## Cs4Ag3F10 [No. 139]
DFT-r2SCAN results
magnetisation μ0M: 0.039 T
electron spin polarisation at εF: -8 %

## NbFeRhPt [Pmmm]
DFT-r2SCAN results
magnetisation μ0M: 0.38 T
electron spin polarisation at εF: -68 %

## Hf4Fe2Ga5 [No. 10]
DFT-r2SCAN results
magnetisation μ0M: 0.10 T
electron spin polarisation at εF: 2 %

## usovite-type Ba2CaCuV2F14
r2SCAN+U results
magnetisation μ0M: 0.13 T

## MnFeBr4 [No. 12]
r2SCAN+U+rVV10 results
magnetisation μ0M: 0.074 T

## NaCa2PuF8 [No. 139]
r2SCAN+U results
magnetisation μ0M: 0.35 T

## Li3Ce2MnS6 [C2/m]
DFT-r2SCAN results
magnetisation μ0M: 0.29 T
electron spin polarisation at εF: 100 %

## CeCoSi [No. 129]
DFT-r2SCAN results
magnetisation μ0M: 0.078 T
electron spin polarisation at εF: 37 %

## WNi4Ir [No. 216]
DFT-r2SCAN results
magnetisation μ0M: 0.29 T
electron spin polarisation at εF: -1 %

## V4Ru3Ir [Pmmm]
DFT-r2SCAN results
magnetisation μ0M: 0.45 T
electron spin polarisation at εF: 77 %

## K3V5S10 [No. 1]
DFT-r2SCAN results
magnetisation μ0M: 0.24 T

## Fe(SO4)2 [R3]
r2SCAN+U results
magnetisation μ0M: 0.21 T

## Ba6Pt2Zn [P-31m]
DFT-r2SCAN results
magnetisation μ0M: 0.002 T
electron spin polarisation at εF: -3 %

## Cr(NH3)4(OH)Cl2·2H2O [No. 2]
r2SCAN+U+rVV10 results
magnetisation μ0M: 0.15 T

## PuI2F [No. 160]
r2SCAN+rVV10 results
magnetisation μ0M: 0.49 T

## Y3AuZn3 [Imm2]
DFT-r2SCAN results
magnetisation μ0M: 0.059 T
electron spin polarisation at εF: 17 %